DFT results

Formula, Case, Theory, Remark, Mo 3d5/2 core-electron binding energy (CEBE) from E_F on a scale anchored to one measured line [eV], Mo 3d5/2 core-level shift with respect to the substrate line [eV], "Mo 3d5/2 CLS in the initial-state approximation, relative to the substrate peak [eV]", Screening component of the substrate-referenced molybdenum 3d5/2 binding-energy shift [eV]
bare Mo(110) slab, "surface Mo atom (bonded to 10 Mo, and to F of the adsorbate; level with the adsorbate-free surface's top heavy atom; one of 2 alike) beside intact adsorbed hexafluorobutadiene, adsorbed at an areal density of 0.89/nm²", r²SCAN ΔSCF on r²SCAN+rVV10 geometries, "its lab check passed, but had no case like this; at best metastable, as a reacted form is lower", 227.78, -0.11, 0.05, -0.16